Calculated properties

Compound & Symmetry & Case & Method & Result \\
\hline
3C-silicon carbide & - & - & DFT-PBE & highest zone-centre vibration of the computed cell 802.6 cm⁻¹ \\
MgZnO2 & Cmmm & - & DFT-PBE & highest zone-centre vibration of the computed cell 571.6 cm⁻¹; energy of mixing from ZnO and MgO in the P42/mnm structure -5.035 meV/atom \\
ordered Si0.5Ge0.5 & P21, no. 4 & - & DFT-PBEsol & highest zone-centre vibration of the computed cell 472.2 cm⁻¹; energy of mixing from Ge and Si in the P43212 structure 24.64 meV/atom \\
YScAl2N4 & Cmmm & - & SevenNet-l3i5 (machine-learned potential) & highest zone-centre vibration of the computed cell 736.8 cm⁻¹ \\
La2YLuO6 & Cm, no. 8 & - & MACE-MPA-0 (machine-learned potential) & highest zone-centre vibration of the computed cell 531.0 cm⁻¹ \\
lead bromide & - & two-dimensional structure & r2SCAN+rVV10 & highest zone-centre vibration of the computed cell 146.2 cm⁻¹ \\
K2PdBrCl3 & Amm2, no. 38 & - & DFT-PBEsol & highest zone-centre vibration of the computed cell 334.3 cm⁻¹; energy of mixing from K2PdCl4 and K2PdBr4 in the P4/mmm structure 0.967 meV/atom \\
ordered Sb2Te1.25S1.75 & Pm, no. 6 & - & PET-MAD-S 1.6+D3(BJ) (machine-learned potential) & highest zone-centre vibration of the computed cell 321.1 cm⁻¹ \\
Co4Cu5Si3 & P-43m, no. 215 & - & MACE-MPA-0 (machine-learned potential) & highest zone-centre vibration of the computed cell 289.3 cm⁻¹; energy of mixing from CoSi2 and CoCu2 in the Fm-3m structure -62.30 meV/atom \\
AlSi2 & R-3m, no. 166 & - & PET-OMat-S (machine-learned potential) & highest zone-centre vibration of the computed cell 379.8 cm⁻¹ \\
ordered In0.625Al0.375P0.25Sb0.75 & Pm, no. 6 & - & DFT-PBEsol & highest zone-centre vibration of the computed cell 382.9 cm⁻¹ \\
Si4GeC3 & P-43m, no. 215 & - & DFT-PBEsol & highest zone-centre vibration of the computed cell 649.9 cm⁻¹; energy of mixing from SiGe and SiC in the F-43m structure 389.2 meV/atom \\